tetragonal La2SiO (#129) by r2SCAN → volume per atom 24.5 Å³ per atom
triclinic Bi2MnFeO6 (#1) by HSE06 → highest magnetic moment on any atom 3.91 μB, saturation magnetization 0.09 T, lowest energy among non-FM spin configurations, referenced to FM -64 meV per magnetic atom
rhombohedral Pr2Zn4AsSe3S2 (#160), (11-20) facet by PBEsol → specific surface energy 0.63 J/m^2
monoclinic K2Li4Lu4O9 (#12) by HSE06, of the electrons alone, at long wavelengths → linear birefringence 0.090, optical refractive index 1.800
triclinic CsBr2Cl5 (#2) by r²SCAN+rVV10 → formation energy per atom -0.70 eV atom⁻¹
ZrTa3NbN6 (P6322), (11-22) surface by r2SCAN → specific surface energy 2.30 J/m^2
cubic Cu4Si (#198), (110) facet by r2SCAN → specific surface energy 1.43 J/m^2
tetragonal ordered In0.25Ga0.5Al0.25Sb (#121) by r²SCAN+rVV10 → net spin moment 0.00 Bohr magnetons per atom